According to r²SCAN, a Ga atom (bonded to 4 O; 3.38 Å from the defect) at an O vacancy holding two H (charge +2; as one H on metal and a hydroxyl; the missing O was bonded to 2 In and 1 Zn; nearest metals In at 2.0 Å, In at 2.3 Å, Zn at 2.7 Å, Ga at 3.4 Å and Ga at 3.6 Å) in InGaZnO4 with an amorphous structure (remark: not checked against measurements; a learned potential made the glass; the structure isn't a minimum in HSE06; without the cell's charged background, about 0.2 eV higher per unit of positive charge; with the core hole its sign may differ) has an initial-state contribution to the Ga 1s binding energy shift from the average over Ga atoms in the defect-free film of -0.11 eV and a ΔEB(Ga 1s, initial state) with respect to the same site in the defect-free cell of 0.15 eV.